First-principles data

Ni3Si [Pm-3m], interstitial I, most stable site, I taken from I2 gas
functional: r2SCAN+rVV10 on rescaled r2SCAN geometries
remark: not checked against measurements; the lowest interstitial has a host atom off its site, which may take a high barrier to reach; the whole cell distorts with the interstitial, so it may depend much on the cell's size; the small cell strains the interstitial, raising its energy
solution energy (without zero-point energy): 7.79 eV
solution energy (with zero-point energy from r2SCAN): 7.81 eV

pentatitanium trisilicide [P6$_{3}$/mcm], interstitial F (F$_\text{i}$), ground-state configuration, F adjacent to 6 Ti, F$_{2}$ gas as the F reservoir
functional: PBEsol on rescaled r2SCAN geometries
remark: not checked against measurements
solution energy (without zero-point energy): -3.94 eV
solution energy (with zero-point energy from r2SCAN): -3.93 eV

added Ni atom in hydrogenated amorphous silicon carbide with 42% H (SiC:H), q = +1, E$_{F}$ = E$_{g}$/2 above the VBM, average of the lowest-energy sites of all cells
functional: r2SCAN+rVV10 on r2SCAN geometries
remark: not checked against measurements; the glass is a bond-switching model; the glass settled further in some cells
solution energy (against bulk Ni): 2.41 eV
solution energy (against a free Ni atom): -2.43 eV

molybdenum mononitride [Pnma], Bi incorporated on the N sublattice (BiN)
functional: PBEsol on r2SCAN geometries
remark: not checked against measurements; the perfect host can distort, which makes this less sure
solution energy (against bulk Bi and N2): 10.88 eV

Nb4N3 [I4/mmm], Y on Nb's site, the lowest of the inequivalent sites, rich limits set by the pure elements or spontaneous vacancies, ignoring other compounds
functional: r²SCAN
remark: not checked against measurements
solution energy (Nb-rich, Y from bulk Y): -0.60 eV
solution energy (N-rich, Y from bulk Y): -2.23 eV

Hf [P63/mmc], interstitial C, most stable site, C next to 6 Hf, C taken from CH4 with release of H2
functional: PBEsol on rescaled r2SCAN geometries
remark: the same calculation in r2SCAN missed its lab check on heats of solution
solution energy (without zero-point energy): -0.50 eV
solution energy (with zero-point energy from r2SCAN): -1.05 eV

single Y interstitial in a-C:H with 36% H content, q = +1, E$_{F}$ = E$_{g}$/2 above the VBM, average of the lowest-energy sites of all cells
functional: r2SCAN+rVV10 on r2SCAN geometries
remark: not checked against measurements; the glass is a bond-switching model; an electronic state is unsure; the glass settled further in some cells
solution energy (against bulk Y): -0.45 eV
solution energy (against a free Y atom): -4.79 eV

tantalum diboride [P6/mmm], Au incorporated on the B sublattice (AuB)
functional: RPBE on r2SCAN geometries
remark: not checked against measurements
solution energy (against bulk Au and bulk B): 4.11 eV

titanium disilicide [Cmcm], Ni incorporated on the Si sublattice (NiSi), most stable of the symmetry-inequivalent sites
functional: RPBE on r2SCAN geometries
remark: not checked against measurements
solution energy (against bulk Ni and bulk Si): -0.62 eV

TaN [P-62m], Ir on N's site
functional: RPBE on r2SCAN geometries
remark: not checked against measurements; may not be converged with the cell's size
solution energy (against bulk Ir and N2): 7.12 eV

amorphous Ta$_{2}$O$_{5}$ with one added Rh atom, q = -1, E$_{F}$ = E$_{g}$/2 above the VBM, average of the lowest-energy sites of all cells
functional: r²SCAN
remark: not checked against measurements; a learned potential made the glass
solution energy (against bulk Rh): 3.12 eV
solution energy (against a free Rh atom): -2.29 eV

CuAl2 [I4/mcm], Y on Al's site
functional: r²SCAN
remark: not checked against measurements
solution energy (against bulk Y and bulk Al): -0.63 eV